formula; symmetry; case; functional; longest distance from Ni to its first shell of neighbours [Å]; strain normal to the (001) plane [%]
Ni3PtSiGe3; Pm; biaxial ε∥ = +1.6%, (001) plane; PBEsol; 2.898; -1.700